formula & space group & theory & remark & ΔE$_f$ [eV atom⁻¹] \\
\hline
HgZn3Se2Te2 & R3m & r2SCAN+rVV10 & - & -0.50 \\
Al1 Cu2 Sr1 & P6$_3$/mmc, hexagonal & PET-OMat-S (machine-learned potential) & - & -0.24 \\
Al1 Rh2 Si2 & P$\bar{3}$m1, trigonal & MACE-MPA-0 (machine-learned potential) & - & -0.72 \\
Au2 Ge1 Y3 & P4/mmm, tetragonal & r²SCAN & - & -0.87 \\
MnCaSe2 & R-3m & AM05 & not the ground state; doubtful: it includes the strain energy of another functional's geometry & -1.07 \\
O3 V5 Zr1 & P31m, trigonal & GGA-PBEsol & - & -1.27 \\
N2 P1 Rb1 & Fd$\bar{3}$m, cubic & RPA@r2SCAN & - & -0.52 \\
In4BP5 & I-4m2 & r2SCAN+rVV10 & doubtful: it includes the strain energy of another functional's geometry & -0.13 \\